Task: estimate the r²SCAN result for YAl2 in Fd-3m.
Answer: Y 4d orbital occupancy per atom 2.2, DOS-weighted average of E − E_F over occupied Y 4d states -1.81 eV, Al 3p orbital occupancy per atom 2.3 and DOS-weighted average of E − E_F over occupied Al 3p states -3.05 eV

Task: estimate the r²SCAN result for Rb2TcClF5 in I4mm.
Answer: basal-plane hole effective mass 28 m_0

Q: What does r2SCAN+rVV10 shifted to the HSE06 gap give for Cs2NaInBi2 in Ibam, No. 72?
A: The n_∞ is 3.11, the optical dielectric constant is 9.65, the real part of the complex refractive index at 589 nm is 3.62, the zero-frequency electronic birefringence Δn(0) is 0.304, the Δn(589 nm) is 0.803 and the E_onset (direct absorption, α = 1/μm) is 1.01 eV.

Q: What does r²SCAN give for Au8Al2Ge in C2/m, No. 12 (remark: metallic, and in good metals electrons carry most of the heat)?
A: The K/G is 7.12, the longitudinal wave speed c_L is 3.07 km s⁻¹, the transverse sound velocity is 1.06 km s⁻¹, the average sound velocity is 1.20 km s⁻¹, the Θ_D is 138 K and the minimum lattice contribution to the thermal conductivity is 0.43 W/m·K.

Q: What does r2SCAN+rVV10 give for CsLiYCl5 in C2/c?
A: The average net Bader charge per Cs atom is 0.88 e, the average net Bader charge per Li atom is 0.91 e, the average net Bader charge per Y atom is 2.19 e and the average net Bader charge per Cl atom is -0.80 e.

Q: What does r²SCAN give for Mg8Ir2Ga in C2/m?
A: The real part of the dielectric constant at a wavelength of 633 nm is -10 and the imaginary part of the relative permittivity at 633 nm is 27.

Task: estimate the r²SCAN result for Ag2Hf(BO3)2 in C2/m, No. 12.
Answer: Ag 4d orbital occupancy per atom 9.9, band center ε_4d − E_VBM of occupied Ag states -1.59 eV, Hf 5d orbital occupancy per atom 1.8, band center ε_5d − E_VBM of occupied Hf states -4.62 eV, B 2p orbital occupancy per atom 1.0 and band center ε_2p − E_VBM of occupied B states -5.20 eV

Q: What does r²SCAN give for Rb2NaIrCl6 in P-3m1, No. 164?
A: The r2SCAN-calculated gap in the absence of spin-orbit effects is 2.32 eV.

Q: What does HSE06 give for RbCeScCl6 in C2/c, No. 15?
A: The largest absolute integrated magnetization in any Ce atomic sphere is 1.09 μB and the largest absolute integrated magnetization in any Sc atomic sphere is 0.51 μB.

Q: What does r2SCAN shifted to the HSE06 gap give for BaSr2(PO4)2 in R-3m, No. 166?
A: The E_onset (direct absorption, α = 1/μm) is 7.84 eV, the computed offset of the absorption onset above the band gap is 0.47 eV, the E_onset (direct absorption, α = 10/μm) is 8.01 eV, the direct optical absorption coefficient α at λ = 589 nm is 0.00 per μm and the ideal solar conversion efficiency of a 0.5 micron thick PV cell without phonon-assisted absorption is 0.0 %.

Q: What does r²SCAN give for Au2PdIn in F-43m, No. 216?
A: The formation energy is -0.3 eV atom⁻¹.

Task: estimate the r²SCAN result for Ta3FeRu4 in Pmmm, No. 47.
Answer: average Bader volume of Ta 13.0 Å^3, average Bader volume of Fe 11.4 Å^3 and average Bader volume of Ru 17.6 Å^3